{"formula": "tetragonal Ta3Ti2C5", "sg": "I4/mmm", "xc": "DFT (PBEsol)", "formation energy [eV atom⁻¹]": -0.80}
{"formula": "monoclinic Hf2W2NbN5", "sg": "Cm", "xc": "PET-OMat-S (machine-learned potential)", "formation energy [eV atom⁻¹]": -0.92}
{"formula": "BiSbTe3", "sg": "Cm", "xc": "r2SCAN+D3(BJ)", "formation energy [eV atom⁻¹]": -0.20}
{"formula": "tetragonal PbTiO3", "sg": "P4mm", "xc": "r2SCAN+rVV10", "remark": "doubtful: it relaxed to a cell whose proportions differ from the given one's by over 8%", "formation energy [eV atom⁻¹]": -2.61, "measured": "formation enthalpy -2.485 eV/atom (distorted CaTiO3 type, 298 K)"}
{"formula": "orthorhombic HfTi2SnO8", "sg": "Imm2", "xc": "SevenNet-0 (machine-learned potential)", "formation energy [eV atom⁻¹]": -2.82}
{"formula": "orthorhombic SbGaAsN", "sg": "I212121", "xc": "DFT (PBEsol)", "formation energy [eV atom⁻¹]": 0.12}
{"formula": "Hf3Ge3Si6N16", "sg": "P1", "xc": "PET-OMat-S+D3(BJ) (machine-learned potential)", "formation energy [eV atom⁻¹]": -1.00}
{"formula": "trigonal Cr2Te3", "sg": "P-31c", "xc": "DFT (PBEsol)", "formation energy [eV atom⁻¹]": -0.14}
{"formula": "trigonal MnCr2CoGe2", "sg": "P3m1", "xc": "vdW-DF-cx", "remark": "not the ground state; doubtful: it includes the strain energy of another functional's geometry", "formation energy [eV atom⁻¹]": -0.03}
{"formula": "TiSi3O8", "sg": "R-3m", "case": "R3m order with 12% unlike pairs", "xc": "DFT (PBEsol)", "formation energy [eV atom⁻¹]": -2.88}
{"formula": "CaPbTe2", "sg": "P4/mmm", "xc": "revPBE", "formation energy [eV atom⁻¹]": -1.03}
{"formula": "orthorhombic HfZrO4", "sg": "Cmmm", "xc": "DFT (PBEsol)", "formation energy [eV atom⁻¹]": -3.49}
{"formula": "tetragonal InLiO", "sg": "P4/mmm", "xc": "DFT (PBE)", "formation energy [eV atom⁻¹]": -1.11}
{"formula": "PdNi3Ge2Si2", "sg": "Pm", "xc": "SevenNet-0 (machine-learned potential)", "formation energy [eV atom⁻¹]": -0.41}
{"formula": "rhombohedral Al2TeSe", "sg": "R3m", "xc": "r2SCAN+rVV10", "remark": "doubtful: it includes the strain energy of another functional's geometry", "formation energy [eV atom⁻¹]": -0.59}
{"formula": "rhombohedral CsBe2BO3F2", "sg": "R32", "xc": "r2SCAN+D3(BJ)", "formation energy [eV atom⁻¹]": -3.02}
{"formula": "LaLuO3", "sg": "P3m1", "xc": "revTPSS", "formation energy [eV atom⁻¹]": -3.49}
{"formula": "Zr2SnSiO8", "sg": "Pmmm", "xc": "r2SCAN+rVV10", "remark": "doubtful: it includes the strain energy of another functional's geometry", "formation energy [eV atom⁻¹]": -2.95}
{"formula": "orthorhombic GeZnSnO4", "sg": "Pmma", "xc": "DFT (PBE)", "formation energy [eV atom⁻¹]": -1.29}
{"formula": "rhombohedral VGe2Sb", "sg": "R3m", "xc": "r2SCAN+rVV10", "remark": "doubtful: it includes the strain energy of another functional's geometry", "formation energy [eV atom⁻¹]": 0.23}
{"formula": "BiSbSeTe2", "sg": "R3m", "xc": "r2SCAN+D4", "remark": "doubtful: it includes the strain energy of another functional's geometry", "formation energy [eV atom⁻¹]": -0.26}
{"formula": "orthorhombic Hf2NiCu", "sg": "Amm2", "xc": "WC", "formation energy [eV atom⁻¹]": -0.30}
{"formula": "tetragonal TiV4Si3", "sg": "I4/mcm", "xc": "rev-vdW-DF2", "formation energy [eV atom⁻¹]": -0.52}
{"formula": "hexagonal VMo2N3", "sg": "P-6m2", "xc": "DFT (PBEsol)", "formation energy [eV atom⁻¹]": -0.86}
{"formula": "W7Nb", "sg": "C2/m", "xc": "PET-OMat-S (machine-learned potential)", "formation energy [eV atom⁻¹]": -0.03}
{"formula": "hexagonal CaCd5O6", "sg": "P-62m", "xc": "MACE-MPA-0 (machine-learned potential)", "formation energy [eV atom⁻¹]": -1.47}
{"formula": "tetragonal Sr2RuZrO6", "sg": "I4/m", "xc": "DFT (PBEsol)", "formation energy [eV atom⁻¹]": -2.67}
{"formula": "orthorhombic CaZn3O4", "sg": "Amm2", "xc": "MACE-MPA-0 (machine-learned potential)", "formation energy [eV atom⁻¹]": -1.86}
{"formula": "rhombohedral NbBSi2", "sg": "R3m", "xc": "DFT (PBEsol)", "formation energy [eV atom⁻¹]": 0.03}
{"formula": "CdS", "sg": "P63mc", "xc": "DFT (PBEsol)", "formation energy [eV atom⁻¹]": -0.62, "measured": "CdS (wurtzite, P63mc): formation enthalpy -144.3 kJ/mol (298 K)"}
{"formula": "monoclinic LaTiTaNbO8", "sg": "P2", "xc": "r2SCAN meta-GGA", "formation energy [eV atom⁻¹]": -3.25}
{"formula": "orthorhombic Ba3HfTi2O9", "sg": "Amm2", "xc": "DFT (PBE)", "remark": "doubtful: it includes the strain energy of another functional's geometry", "formation energy [eV atom⁻¹]": -3.18}